{"formula": "La2Bi", "sg": "I4/mmm", "xc": "r2SCAN+rVV10", "298 K rms displacement ⟨u_c²⟩^(1/2) of lanthanum atoms [Å]": 0.097, "r.m.s. amplitude of thermal vibration of La transverse to the c-axis at T = 298 K [Å]": 0.106, "298 K rms displacement ⟨u_c²⟩^(1/2) of bismuth atoms [Å]": 0.094, "r.m.s. amplitude of thermal vibration of Bi transverse to the c-axis at T = 298 K [Å]": 0.096}
{"formula": "InCu3O6", "sg": "Cmmm", "xc": "r²SCAN", "u_rms(Cu) along a at 298 K [Å]": 0.057, "√⟨u_b²⟩ of Cu at 298 K [Å]": 0.058, "298 K rms displacement ⟨u_c²⟩^(1/2) of copper atoms [Å]": 0.067, "u_rms(In) along a at 298 K [Å]": 0.103, "√⟨u_b²⟩ of In at 298 K [Å]": 0.066, "298 K rms displacement ⟨u_c²⟩^(1/2) of indium atoms [Å]": 0.057}
{"formula": "AgCaAs", "sg": "Pnma", "xc": "r²SCAN", "u_rms(As) along a at 298 K [Å]": 0.089, "√⟨u_b²⟩ of As at 298 K [Å]": 0.086, "298 K rms displacement ⟨u_c²⟩^(1/2) of arsenic atoms [Å]": 0.090}
{"formula": "FeMgP2O7", "sg": "P-1", "xc": "r2SCAN+U", "u_rms(Mg) along a at 298 K [Å]": 0.079, "√⟨u_b²⟩ of Mg at 298 K [Å]": 0.094, "298 K rms displacement ⟨u_c²⟩^(1/2) of magnesium atoms [Å]": 0.091, "u_rms(Fe) along a at 298 K [Å]": 0.075, "√⟨u_b²⟩ of Fe at 298 K [Å]": 0.087, "298 K rms displacement ⟨u_c²⟩^(1/2) of iron atoms [Å]": 0.092}
{"formula": "TaMnO4", "sg": "P-1", "xc": "r2SCAN+U", "u_rms(O) along a at 298 K [Å]": 0.076, "√⟨u_b²⟩ of O at 298 K [Å]": 0.071, "298 K rms displacement ⟨u_c²⟩^(1/2) of oxygen atoms [Å]": 0.077}
{"formula": "NaSi3BO8", "sg": "P-1", "xc": "r²SCAN", "u_rms(Na) along a at 298 K [Å]": 0.155, "√⟨u_b²⟩ of Na at 298 K [Å]": 0.170, "298 K rms displacement ⟨u_c²⟩^(1/2) of sodium atoms [Å]": 0.127, "u_rms(Si) along a at 298 K [Å]": 0.068, "√⟨u_b²⟩ of Si at 298 K [Å]": 0.068, "298 K rms displacement ⟨u_c²⟩^(1/2) of silicon atoms [Å]": 0.065}
{"formula": "rankinite (Ca3Si2O7)", "xc": "r²SCAN", "u_rms(Ca) along a at 298 K [Å]": 0.087, "√⟨u_b²⟩ of Ca at 298 K [Å]": 0.088, "298 K rms displacement ⟨u_c²⟩^(1/2) of calcium atoms [Å]": 0.080, "u_rms(Si) along a at 298 K [Å]": 0.068, "√⟨u_b²⟩ of Si at 298 K [Å]": 0.069, "298 K rms displacement ⟨u_c²⟩^(1/2) of silicon atoms [Å]": 0.072}
{"formula": "PdBi2Li8O10", "sg": "C2/m", "xc": "r²SCAN", "u_rms(Li) along a at 298 K [Å]": 0.129, "√⟨u_b²⟩ of Li at 298 K [Å]": 0.118, "298 K rms displacement ⟨u_c²⟩^(1/2) of lithium atoms [Å]": 0.122, "u_rms(Bi) along a at 298 K [Å]": 0.064, "√⟨u_b²⟩ of Bi at 298 K [Å]": 0.058, "298 K rms displacement ⟨u_c²⟩^(1/2) of bismuth atoms [Å]": 0.063}
{"formula": "Zn3Cs2S4", "sg": "Ibam", "xc": "r2SCAN+rVV10", "u_rms(S) along a at 298 K [Å]": 0.105, "√⟨u_b²⟩ of S at 298 K [Å]": 0.106, "298 K rms displacement ⟨u_c²⟩^(1/2) of sulfur atoms [Å]": 0.110}
{"formula": "AlFeSm3S7", "sg": "P63", "xc": "r²SCAN", "298 K rms displacement ⟨u_c²⟩^(1/2) of sulfur atoms [Å]": 0.092, "r.m.s. amplitude of thermal vibration of S transverse to the c-axis at T = 298 K [Å]": 0.092}
{"formula": "olivine FeMgSiO4", "xc": "r2SCAN+U", "u_rms(Mg) along a at 298 K [Å]": 0.087, "√⟨u_b²⟩ of Mg at 298 K [Å]": 0.070, "298 K rms displacement ⟨u_c²⟩^(1/2) of magnesium atoms [Å]": 0.069, "u_rms(Fe) along a at 298 K [Å]": 0.069, "√⟨u_b²⟩ of Fe at 298 K [Å]": 0.072, "298 K rms displacement ⟨u_c²⟩^(1/2) of iron atoms [Å]": 0.076}
{"formula": "TlCs5Cl6", "sg": "C2/m", "xc": "r2SCAN+rVV10", "u_rms(Cs) along a at 298 K [Å]": 0.193, "√⟨u_b²⟩ of Cs at 298 K [Å]": 0.194, "298 K rms displacement ⟨u_c²⟩^(1/2) of cesium atoms [Å]": 0.195, "u_rms(Tl) along a at 298 K [Å]": 0.196, "√⟨u_b²⟩ of Tl at 298 K [Å]": 0.194, "298 K rms displacement ⟨u_c²⟩^(1/2) of thallium atoms [Å]": 0.198}
{"formula": "CrNbO4", "sg": "I41md", "xc": "r2SCAN+U", "298 K rms displacement ⟨u_c²⟩^(1/2) of chromium atoms [Å]": 0.053, "r.m.s. amplitude of thermal vibration of Cr transverse to the c-axis at T = 298 K [Å]": 0.060, "298 K rms displacement ⟨u_c²⟩^(1/2) of niobium atoms [Å]": 0.056, "r.m.s. amplitude of thermal vibration of Nb transverse to the c-axis at T = 298 K [Å]": 0.073, "298 K rms displacement ⟨u_c²⟩^(1/2) of oxygen atoms [Å]": 0.067, "r.m.s. amplitude of thermal vibration of O transverse to the c-axis at T = 298 K [Å]": 0.074}
{"formula": "KLaFe(CN)6", "sg": "P-31c", "xc": "r²SCAN", "298 K rms displacement ⟨u_c²⟩^(1/2) of carbon atoms [Å]": 0.132, "r.m.s. amplitude of thermal vibration of C transverse to the c-axis at T = 298 K [Å]": 0.139, "298 K rms displacement ⟨u_c²⟩^(1/2) of nitrogen atoms [Å]": 0.180, "r.m.s. amplitude of thermal vibration of N transverse to the c-axis at T = 298 K [Å]": 0.171}
{"formula": "ilmenite-type SnCaO3", "xc": "r²SCAN", "298 K rms displacement ⟨u_c²⟩^(1/2) of calcium atoms [Å]": 0.078, "r.m.s. amplitude of thermal vibration of Ca transverse to the c-axis at T = 298 K [Å]": 0.078, "298 K rms displacement ⟨u_c²⟩^(1/2) of tin atoms [Å]": 0.066, "r.m.s. amplitude of thermal vibration of Sn transverse to the c-axis at T = 298 K [Å]": 0.058, "298 K rms displacement ⟨u_c²⟩^(1/2) of oxygen atoms [Å]": 0.082, "r.m.s. amplitude of thermal vibration of O transverse to the c-axis at T = 298 K [Å]": 0.079}
{"formula": "VNbBa2O6", "sg": "I4/mmm", "xc": "r2SCAN+U", "298 K rms displacement ⟨u_c²⟩^(1/2) of oxygen atoms [Å]": 0.077, "r.m.s. amplitude of thermal vibration of O transverse to the c-axis at T = 298 K [Å]": 0.077}